With DFT-r2SCAN, we obtain for B1 Fe2 Rh6 [Fm-3m, No. 225] an elastic constant C44 of 109.9 GPa, a largest spin moment on one atom of 3.562 μB, a Poisson's ratio (Hill average) of 0.314, a longitudinal speed of sound in a polycrystal of 5.971 km/s, a transverse speed of sound in a polycrystal of 3.107 km/s and an elastic Debye temperature of 439.1 K. With DFT-PBEsol, we obtain for a neutral Ta antisite on the Hf site (TaHf) in Hf3 N8 Ta1 Zr3 [R-3m, No. 166] (30-atom cell, chemical potentials of the pure elements) a formation energy of 1.52 eV. Calculations on a (110) slab of C2 Hf3 N3 Zr2 [I4mm, No. 107] (4.6-Å-thick slab) with DFT-PBEsol (remark: doubtful: the k-mesh, or the interpolation on it, may be too coarse) yield a work function of 2.65 eV. Calculations on a (100) slab of In1 V2 [I4/mmm, No. 139] (4.7-Å-thick slab) with HSE12s yield a calculated band gap of 0.00 eV. With DFT-r2SCAN, we obtain for a (101) slab of Ru3 Si2 Zn1 [P4/mmm, No. 123] (11.1-Å-thick slab) a work function of 4.39 eV. With DFT-PBEsol, we obtain for Mn1 V10 [C2/m, No. 12] a volume of 12.6 Å³/atom. Calculations on Ca6IrAg5 [Cmmm] with HSEsol yield a density of states within about 0.4 eV of the Fermi level of 0.470 states/eV per atom. Calculations on a Pb substitutional on In (PbIn) in a sheet of In1 Sb1 Se3 (25% Pb doping) with mTASK (remark: doubtful: the moment doesn't fit the electron count, so bands are partly filled on this k-mesh) yield a net spin moment of the cell of 0.778 μB and a largest spin moment on one atom of 0.095 μB. Calculations on Ag1 Ba1 Cu1 O2 [C2/c, No. 15] with AM05 yield a mean electron effective mass of 0.40 m_e. With rev-vdW-DF2, we obtain for Pd3 Se2 Te2 [Cm, No. 8] a density of states within about 0.4 eV of the Fermi level of 0.513 states/eV per atom. With MGGAC, we obtain for the (11-20) surface of InGaAlAs3 [P3m1] (6.2 Å film) a calculated smallest direct gap of 1.150 eV. With DFT-HSE06, we obtain for Rh1 Sn1 Ta4 [I422, No. 97] a density of states within about 0.4 eV of the Fermi level of 0.641 states/eV per atom. Calculations on a neutral Ti antisite on the Ga site (TiGa) in Ga1 Pd1 Rh1 Ti1 [I-4m2, No. 119] (supercell of 32 atoms) with DFT-r2SCAN (remark: doubtful: the average over energy may be far from the value at the Fermi level itself, and can even change the other way) yield a density of states within about 0.4 eV of the Fermi level of 0.518 states/eV per atom. With vdW-DF-cx, we obtain for YAlNb2O8 [C2] a formation energy of -3.13 eV/atom. With r2SCAN+D3(BJ), we obtain for a nanosheet of Hf2 S9 Se1 Sn3 [Cm, No. 8] (1-layer-thick film) a calculated band gap of 1.34 eV. Calculations on a (100) slab of In1 Pt1 Rh1 Sc1 [I-4m2, No. 119] (8.5-Å-thick slab) with DFT-HSE06 (remark: doubtful: it includes the strain energy of another functional's geometry) yield a surface energy of 1.57 J/m2. With MACE-MPA-0 (machine-learned potential), we obtain for a Ce substitutional on Hf (CeHf) in tetragonal hafnium dioxide (1/8 substitution) a substitution energy of 0.54 eV. Calculations on Hf2 N2 Sn1 Ti1 Zn2 [Amm2, No. 38] with PET-OMAD-S (machine-learned potential) yield an elastic Debye temperature of 307.3 K. Calculations on an As substitutional on Te (AsTe) (site 1 of 2) in Mg3 Se4 Te2 Zn3 [P3m1, No. 156] (1/6 substitution) with DFT-r2SCAN yield a lattice constant a of 4.181 Å, a lattice constant c of 20.73 Å, a mean distance from the doped site to its 4 nearest neighbours of 2.458 Å and a change in volume per atom of -1.522 %. With DFT-HSE06, we obtain for the (110) surface of CaY2Au2CuIn3 [Amm2] (7.1 Å film) a calculated band gap of 0.00 eV. Calculations on a neutral Sb antisite on the S site (SbS) (next to 1 Cu and 1 S) in Ba3 Cu2 Rb2 S10 Sb2 [C2/m, No. 12] (supercell of 38 atoms) with r2SCAN+D3(BJ)-ATM yield a net spin moment of the cell of 1 μB and a largest spin moment on one atom of 0.218 μB. Calculations on a (110) slab of Co2 Ga3 V1 [P4/mmm, No. 123] (7.9-Å-thick slab) with DFT-PBEsol yield a mean distance to the nearest neighbour of 2.433 Å, a distance between the film's outermost nuclei of 6.436 Å and a shortest distance between two atoms of 2.373 Å. With HISS, we obtain for a (10-11) slab of alpha-titanium (11.0-Å-thick slab) a calculated band gap of 0.00 eV. In the lab, bulk Ti (P63/mmc) shows a band gap of 0 eV (a metal, no gap). Calculations on B3 C1 Ca4 Co4 [I4mm, No. 107] with OFR2 yield a density of states within about 0.4 eV of the Fermi level of 0.469 states/eV per atom.